## tetragonal intermetallic AgCu (P4/mmm), -0.75% strain applied along the [110] axis
r2SCAN results
average DOS within approximately ±0.2 eV of the Fermi level: 0.279 states/eV per atom
mean Fermi velocity ⟨v$_{F}$⟩: 10.43 10⁵ m/s
E$_{strain}$: 0.189 meV/atom
σ$_{uniaxial}$ (tensile > 0): -0.617 GPa

## hexagonal intermetallic Zr$_{2}$Ir$_{2}$SnAl (P$\bar{6}$m2)
r2SCAN+rVV10 results
average DOS within approximately ±0.2 eV of the Fermi level: 0.614 states/eV per atom

## tetragonal intermetallic HfAl$_{8}$ (I4/mmm)
HSE06 results
average DOS within approximately ±0.2 eV of the Fermi level: 0.409 states/eV per atom

## rhombohedral NbSnPtTe$_{6}$ (niobium tin platinum telluride) (R3)
HISS+SOC results
average DOS within approximately ±0.2 eV of the Fermi level: 0.350 states/eV per atom

## RhCo2Cu2Al (Imm2)
LDA results
average DOS within approximately ±0.2 eV of the Fermi level: 1.130 states/eV per atom
spin polarization around the Fermi energy: -46.38 %
maximum site-projected spin moment: 1.289 μ_B

## monoclinic intermetallic Zr$_{4}$Pt$_{2}$NiPd (Pm), (001) biaxial strain, ε = -0.8%
r2SCAN results
average DOS within approximately ±0.2 eV of the Fermi level: 0.711 states/eV per atom
E$_{strain}$: 1.262 meV/atom
average in-plane stress (σ$_{xx}$ + σ$_{yy}$)/2 (tensile > 0): -1.235 GPa

## SrMgPd2Si2 (P-3m1)
HSE06 results
average DOS within approximately ±0.2 eV of the Fermi level: 0.304 states/eV per atom

## tetragonal intermetallic VRuPd$_{2}$ (P4/mmm)
PBEsol results
average DOS within approximately ±0.2 eV of the Fermi level: 0.874 states/eV per atom
mean Fermi velocity ⟨v$_{F}$⟩: 3.017 10⁵ m/s
G$_{Hill}$: 127.7 GPa
Hill-averaged Young's modulus: 327.8 GPa
elastic stiffness c11: 365.1 GPa
elastic stiffness c12: 210.6 GPa

## orthorhombic intermetallic Ni$_{2}$CuTi$_{5}$ (Imm2), in the unit cell of Ni$_{2}$CuAl$_{5}$
r2SCAN results
average DOS within approximately ±0.2 eV of the Fermi level: 1.206 states/eV per atom

## orthorhombic V$_{4}$MoSi$_{3}$ (vanadium molybdenum silicide) (Cmmm), under an applied pressure of 2 GPa
PBEsol results
average DOS within approximately ±0.2 eV of the Fermi level: 0.830 states/eV per atom

## rock-salt YS (Fm$\bar{3}$m)
HSE06 results
average DOS within approximately ±0.2 eV of the Fermi level: 0.395 states/eV per atom
mean Fermi velocity ⟨v$_{F}$⟩: 10.06 10⁵ m/s

## orthorhombic Sc$_{2}$CoAs (scandium cobalt arsenide) (Amm2), (010) biaxial strain, ε = +2.4%
PBEsol results
average DOS within approximately ±0.2 eV of the Fermi level: 0.537 states/eV per atom
mean Fermi velocity ⟨v$_{F}$⟩: 2.079 10⁵ m/s
E$_{strain}$: 9.771 meV/atom
average in-plane stress (σ$_{xx}$ + σ$_{yy}$)/2 (tensile > 0): 4.118 GPa

## tetragonal CdSc$_{2}$CSn (P4/mmm)
PBEsol results
average DOS within approximately ±0.2 eV of the Fermi level: 0.274 states/eV per atom
G$_{Hill}$: 64.70 GPa
Hill-averaged Young's modulus: 159.7 GPa
elastic stiffness c11: 209.6 GPa
elastic stiffness c12: 43.55 GPa
elastic stiffness c13: 54.78 GPa

## Cu2Ag7 (P-31m)
r2SCAN+D4 results
average DOS within approximately ±0.2 eV of the Fermi level: 0.229 states/eV per atom

## LaZn2GeC (Cmcm), +1.6% biaxial strain in the (001) plane, other dimensions held
PBEsol results
average DOS within approximately ±0.2 eV of the Fermi level: 0.409 states/eV per atom
E$_{strain}$: 5.376 meV/atom
average in-plane stress (σ$_{xx}$ + σ$_{yy}$)/2 (tensile > 0): 3.089 GPa

## Rh4Ni3 (Cm), at 7.5 GPa
r2SCAN results
average DOS within approximately ±0.2 eV of the Fermi level: 1.161 states/eV per atom
spin polarization around the Fermi energy: -18.28 %
maximum site-projected spin moment: 0.857 μ_B